Calculations on SnV2Te3Se3 [#156] with DFT (LDA) yield an electronic DOS in a window of about ±0.2 eV centered on the Fermi energy of 0.757 states/eV per atom, a spin polarization around the Fermi energy of 48.24 % and a maximum local spin moment of 1.115 μ_B. Calculations on Pd7Sn3 [C2/m] with hybrid DFT (HSE06) yield an electronic DOS in a window of about ±0.2 eV centered on the Fermi energy of 0.329 states/eV per atom. With DFT-PBEsol, we obtain for Ti6C [P-31m] (on the lattice of Sc6C) an electronic DOS in a window of about ±0.2 eV centered on the Fermi energy of 1.358 states/eV per atom, a C11 of 14.95 GPa, a C12 of 27.27 GPa, a C13 of -28.05 GPa, a C33 of 19.20 GPa and a C44 of 17.29 GPa. Calculations on Hf5TaAg2 [#115] (ε_[001] = +1.2%, uniaxial) with DFT-PBEsol yield an electronic DOS in a window of about ±0.2 eV centered on the Fermi energy of 0.920 states/eV per atom, an E_strain of 2.052 meV/atom and a uniaxial stress (tension positive) of 2.811 GPa. With DFT-PBEsol, we obtain for GaAl4N2Sb3 [#160] an electronic DOS in a window of about ±0.2 eV centered on the Fermi energy of 0.239 states/eV per atom. Calculations on 3R-NbS2 [R3m] (at 1 GPa) with DFT (LDA) yield an electronic DOS in a window of about ±0.2 eV centered on the Fermi energy of 0.867 states/eV per atom and an average Fermi velocity of 2.620 10⁵ m/s. Calculations on CePt [#63] with DFT (LDA) yield an electronic DOS in a window of about ±0.2 eV centered on the Fermi energy of 3.080 states/eV per atom, an average Fermi velocity of 1.267 10⁵ m/s, a spin polarization around the Fermi energy of 42.65 % and a maximum local spin moment of 0.329 μ_B. With vdW-DF-cx, we obtain for BaScPd2Sb2 [#164] an electronic DOS in a window of about ±0.2 eV centered on the Fermi energy of 0.418 states/eV per atom.